DFT results

Ba2Sn3O8 in C2/m, +1.5% biaxial strain in the (001) plane, other dimensions held by DFT-PBEsol -> ΔE vs. the undeformed cell 4.669 meV/atom, average in-plane stress (σ$_{xx}$ + σ$_{yy}$)/2 (tensile > 0) 2.998 GPa
B$_{4}$N$_{3}$P in No. 6 by TASK -> computed bandgap energy 1.41 eV